When CoFe3S4 (P-42m) (double counting: fixed, bands: r2scan, kelvin: 600, wavelength: 5000) is calculated with r2SCAN+DMFT at 600 K with no U on the anions and a fixed double counting (remark: as a metal, which may be false), the E$_g$ from paramagnetic DMFT optics is 0.0 eV, the reflectivity at 5000 nm (DMFT) is 64 %, the DMFT absorption coefficient at 5000 nm is 17.4 per μm, the ratio of DMFT to DFT optical spectral weight up to 0.5 eV is 99 %, the flat-surface solar absorptivity calculated by DMFT is 52 % and the light transmittance τ$_v$ (metal film, thickness 10 nm, DMFT) is 52 %. When Al$_4$Cr$_2$SiB$_2$ (Cmmm, orthorhombic) (double counting: fixed, kelvin: 600, wavelength: 633) is calculated with r2SCAN+DMFT at 600 K with a fixed double counting, the E$_g$ from paramagnetic DMFT optics is 0.0 eV, the reflectivity at 633 nm (DMFT) is 73 %, the DMFT absorption coefficient at 633 nm is 103.6 per μm, the ratio of DMFT to DFT optical spectral weight up to 0.5 eV is 99 %, the fraction of incident solar energy absorbed by the flat metal surface in DMFT is 25 % and the light transmittance τ$_v$ (metal film, thickness 10 nm, DMFT) is 12 %. We ran r2SCAN+DMFT at 600 K with no U on the anions on Ti$_2$YSrO$_6$ (Pmn2$_1$, orthorhombic) (double counting: following, bands: r2scan, kelvin: 600, wavelength: 5000) and found that its E$_g$ from paramagnetic DMFT optics is 0.0 eV, its reflectivity at 5000 nm (DMFT) is 88 %, its DMFT absorption coefficient at 5000 nm is 20.5 per μm, its ratio of DMFT to DFT optical spectral weight up to 0.5 eV is 73 %, its flat-surface solar absorptivity calculated by DMFT is 82 % and its light transmittance τ$_v$ (metal film, thickness 10 nm, DMFT) is 92 %. We ran r2SCAN+DMFT at 600 K with a fixed double counting on FeMnB$_6$ (Cm, monoclinic) (double counting: fixed, bands: r2scan, kelvin: 600, wavelength: 5000) and found that its E$_g$ from paramagnetic DMFT optics is 0.0 eV, its reflectivity at 5000 nm (DMFT) is 72 %, its DMFT absorption coefficient at 5000 nm is 24.0 per μm, its ratio of DMFT to DFT optical spectral weight up to 0.5 eV is 94 %, its flat-surface solar absorptivity calculated by DMFT is 53 % and its light transmittance τ$_v$ (metal film, thickness 10 nm, DMFT) is 27 %. We ran r2SCAN+DMFT at 600 K with no U on the anions and a fixed double counting on Ga$_2$Fe$_3$Te$_3$ (P$\bar{3}$m1, trigonal) (double counting: fixed, bands: r2scan, kelvin: 600, wavelength: 5000) and found that its E$_g$ from paramagnetic DMFT optics is 0.0 eV, its reflectivity at 5000 nm (DMFT) is 67 %, its DMFT absorption coefficient at 5000 nm is 14.2 per μm, its ratio of DMFT to DFT optical spectral weight up to 0.5 eV is 69 %, its flat-surface solar absorptivity calculated by DMFT is 60 % and its light transmittance τ$_v$ (metal film, thickness 10 nm, DMFT) is 43 %. When Mn$_5$ZnCu$_2$Te$_8$ (P$\bar{4}$m2, tetragonal) (double counting: fixed, bands: r2scan, kelvin: 600, wavelength: 5000) is calculated with r2SCAN+DMFT at 600 K with no U on the anions and a fixed double counting, the E$_g$ from paramagnetic DMFT optics is 0.0 eV, the reflectivity at 5000 nm (DMFT) is 73 %, the DMFT absorption coefficient at 5000 nm is 15.1 per μm, the ratio of DMFT to DFT optical spectral weight up to 0.5 eV is 63 %, the flat-surface solar absorptivity calculated by DMFT is 67 % and the light transmittance τ$_v$ (metal film, thickness 10 nm, DMFT) is 52 %.